Computed values

Crystal	Symmetry	Method	Result
BiInPt2Zr2	I-42d, No. 122	HSE06 hybrid DFT	calculated E_gap 1.2 eV
PdCo2Sc5	I4/mcm, No. 140	r2SCAN meta-GGA	shortest Co–Co distance 2.20 Å; NN Sc–Co separation 2.68 Å; NN Sc–Pd separation 2.87 Å
CaAgSn3	Cmmm	r2SCAN meta-GGA	calculated E_gap 0.0 eV
TiCo4Zn	F-43m	r2SCAN meta-GGA	average Ti Bader charge 1.41 e; average Co Bader charge -0.38 e; average Zn Bader charge 0.11 e
Ni2Rh3Pt8	P-1	r2SCAN meta-GGA	g(EF) 1.22 per eV per atom
PdCoTeO6	P-31c, No. 163	r2SCAN+U	m*_DOS (electrons) 7.9 m₀; conduction-band effective DOS at 300 K 5.5e+20 per cm³; energy offset of the next same-spin conduction band 0.06 eV; effective hole mass 3.2 m₀; density of states effective mass of holes 7.9 m₀; valence-band effective DOS at 300 K 5.6e+20 per cm³
VBi2O5	Ama2, No. 40	r2SCAN+U	VBM offset between the two spin channels 1.00 eV; energy separation between the spin-up and spin-down conduction band minima 0.37 eV
Ru6Pa2P	Fm-3m, No. 225	r2SCAN meta-GGA	density of states at the Fermi energy including spin-orbit interaction 0.48 per eV per atom